Calculated properties

Q: What does r²SCAN+U give for Cu3TiO4 (P2/m)?
A: The mean atomic volume is 11.5 Å³/atom.

Task: estimate the Ziman's formula (on r²SCAN's electron-phonon coupling, with PBEsol's spin-orbit correction) result for CaGaPt (Pnma, orthorhombic).
Answer: relative increase in electron-phonon resistivity with temperature at room temperature in r²SCAN (spin-orbit correction included, if any) 0.349 % per K

Q: What does strained cells' stresses (r²SCAN) give for cubic pyrochlore yttrium digermanate?
A: The longitudinal elastic stiffness given to AMSET is 381 GPa.

Task: estimate the r2SCAN result for the (010) surface of Zr3Mn4Ge4 (Immm).
Answer: specific surface energy 1.41 J/m^2